Simulation summary

formula	case	theory	remark	log10 of the lowest-barrier hop's rate per second (charge 0, from two H on metals to H2, at 100 °C)	log10 of the lowest-barrier hop's rate per second (charge 0, from two H on metals to H2, at 250 °C)	log10 of the lowest-barrier hop's rate per second (charge 0, from two H on metals to H2, at 400 °C)
two H trapped at one O vacancy in amorphous InGaZnO₄	site average	DD-PBE0 + transition-state theory with r2SCAN prefactors	a learned potential made the glass; not checked against measurements; a larger cell would probably lower r2SCAN's barrier at some sites	-4.4	0.7	3.5